DFT results

crystal	symmetry	system	method	remark	calculated band-gap energy [eV]
PtNi2Te3Se3	R3	-	rev-vdW-DF2	-	0.00
Fe6AlSi5	Immm	-	HSE06	-	0.00
Cs2ReFBr5	I4mm	(100)-oriented surface, 11.2 Å film	HISS	not the ground state	3.44
Mg3Au2In4	C2/m	-	r²SCAN	-	0.00
PtGaS	P21	(100)-oriented surface, 11.0 Å film	HSE06	-	0.53
CuIn	I4/m	(100) surface, 4.7 Å film	r2SCAN+SOC	-	0.00
SrAuAg	P-6m2	(11-20) surface, 11.8 Å film	LDA	-	0.00
Rb2K4SbBi	Amm2	-	HSE06	-	0.48
eta-AuSn4	Ccce	-	vdW-DF-C09	-	0.00
Au6InSn3	Cmc21	(110)-oriented surface, 13.9 Å film	HSE06	-	0.00
SrPdP	P-6m2	(11-20)-oriented surface, 6.1 Å film	r²SCAN	-	0.00
MoPd3Se8	R-3	-	HSE06	-	0.00